DFT results

Task: estimate the r2SCAN result for Ru_Al at the CSL interface between NiAl(110) and bcc Ta(110) (one solute atom per 0.70 nm², with Ta strained 0.1% and 0.1% to fit a 2:3 surface-cell match at 0° rotation) (remark: not checked against measurements; an idealized interface, with no sites tried inside the Ta; the conductor would break within itself first).
Answer: free-surface segregation energy from a substitutional site in bulk NiAl, solute on the Ta fracture surface (negative if bound) 0.22 eV